Calculated properties

r2SCAN+rVV10 run on polar Pca2_1 ZrO2(001) slab between the (110) faces of two tungsten electrodes shorted together, 8 cation planes thick, bcc W strained to fit the film, abrupt single-domain model, polarization counted from cubic fluorite, with 1/2 O removed and 1/2 N added for each outermost cation at its top interface, polarized toward the top interface, planes counted from the interface that the polarization points away from (remark: not checked against measurements) finished: cation–anion polar displacement along the film normal in cation plane 2 = 0.25 Å, cation–anion polar displacement along the film normal in cation plane 3 = 0.27 Å, cation–anion polar displacement along the film normal in cation plane 4 = 0.27 Å, cation–anion polar displacement along the film normal in cation plane 5 = 0.28 Å, cation–anion polar displacement along the film normal in cation plane 6 = 0.28 Å, cation–anion polar displacement along the film normal in cation plane 7 = 0.28 Å
r2SCAN+rVV10 run on polar Pca2_1 Hf0.5Zr0.5O2(001) slab between the (110) faces of two tungsten electrodes shorted together, 8 cation planes thick, ordered alloy, bcc W strained to fit the film, single domain, polarization counted from cubic fluorite, with Ge in place of all the outermost cations at its top interface, polarized away from the top interface, planes counted from the interface that the polarization points away from (remark: not checked against measurements; an interface reacted) finished: cation–anion polar displacement along the film normal in cation plane 2 = 0.20 Å, cation–anion polar displacement along the film normal in cation plane 3 = 0.24 Å, cation–anion polar displacement along the film normal in cation plane 4 = 0.26 Å, cation–anion polar displacement along the film normal in cation plane 5 = 0.26 Å, cation–anion polar displacement along the film normal in cation plane 6 = 0.27 Å, cation–anion polar displacement along the film normal in cation plane 7 = 0.27 Å
r2SCAN+rVV10 run on (001)-oriented polar orthorhombic Hf0.5Zr0.5O2 film (space group Pca2_1) between two short-circuited RuAl(110) electrodes, 10 cation planes thick, ordered alloy, CsCl-type RuAl strained to fit the film, abrupt single-domain model, polarization counted from cubic fluorite, planes counted from the interface that the polarization points away from (remark: not checked against measurements) finished: cation–anion polar displacement along the film normal in cation plane 2 = 0.28 Å, cation–anion polar displacement along the film normal in cation plane 3 = 0.29 Å, cation–anion polar displacement along the film normal in cation plane 4 = 0.29 Å, cation–anion polar displacement along the film normal in cation plane 5 = 0.29 Å, cation–anion polar displacement along the film normal in cation plane 6 = 0.29 Å, cation–anion polar displacement along the film normal in cation plane 7 = 0.29 Å